Calculated properties

Within HSE, InMnGaF$_{6}$(11$\bar{2}$0) (P312, trigonal) (5.4 Å film) is found to have a calculated band gap of 4.71 eV. Within r²SCAN, bismuth incorporated on the germanium sublattice (site 2 of 3) in calcium metagermanate wollastonite (1 in 6) is found to have a calculated widest gap near the Fermi level of 2.749 eV and a calculated gap between filled and empty levels of 0.858 eV. Within r²SCAN, ordered Ba$_{0.25}$Sr$_{0.75}$Si$_{2}$ (P$\bar{3}$m1, trigonal) is found to have a density of 3.599 g/cm³, a mean distance to the nearest neighbour of 2.671 Å, a lattice constant a of 7.993 Å, a lattice constant c of 5.211 Å, a mean distance from Ba to its 6 nearest neighbours of 3.247 Å and a mean distance from Sr to its 6 nearest neighbours of 3.189 Å. RbNbO3 (R3m) was studied in CAM-B3LYP, where its calculated band gap equals 7.41 eV. Y$_{3}$Au$_{2}$Ag$_{3}$ (P$\bar{6}$2m, hexagonal) was studied in GGA-PBEsol, where its volume equals 21.9 Å³ per atom. Within r²SCAN, a neutral Al vacancy (site 2 of 4) in Ga4Al4N7P (Cm) (32-atom cell, from the pure elements) (remark: doubtful: a label or description may not fit the structure that was computed) is found to have a formation energy of 3.25 eV. Within HSE, InAlBP$_{3}$(110) (Pmn2$_{1}$, orthorhombic) (10.5 Å film) is found to have a surface energy of 0.99 J/m². Si substituting for Al (site 2 of 2) in Sc5Al3N8 (P4mm) (8.33% Si) was studied in HSE, where its calculated widest gap near the Fermi level equals 1.312 eV and its calculated gap between filled and empty levels equals 0.000 eV.